{"formula": "ordered Ba₀.₂₅Ca₀.₇₅S", "sg": "Pm3̄m", "xc": "DFT-r2SCAN", "remark": "doubtful: it includes the strain energy of another functional's geometry", "energy of mixing from CaS and BaS in the Fm-3m structure [meV/atom]": 119.8}